Within ωB97M-V//ωB97X-D3(BJ), gaseous CF3CF2CHF2 (name: 1,1,1,2,2,3,3-heptafluoropropane) is found to have an adiabatic IP of 11.73 eV.
Within rev-vdW-DF2, the splitting of surface-bound Ta(CH₃O)(NH) into surface-bound Ta(CH₃O) and NH on the nitrogen-terminated (101̄1) face of the epsilon phase of TaN (remark: this method puts whole depositions too far uphill) is found to have a ΔE of reaction with adsorbates at infinite separation of 0.22 eV.
Within rev-vdW-DF2, OSiO adsorbate on RuAl(100), Al-terminated is found to have a net Bader charge of the adsorbate of -1.74 e, a Δφ on adsorption at 1.07 nm² per adsorbate of 1.22 eV and a highest-frequency harmonic mode of the adsorbate of 870 cm^-1.
the gas-phase dissociative ionization e⁻ + Se(vinyl)Cl → SeCl + C2H3⁺ + 2 e⁻ was studied in r2SCAN-D4//ωB97X-D3(BJ) (remark: not checked against measurements), where its thermodynamic threshold energy at 0 K equals 11.65 eV.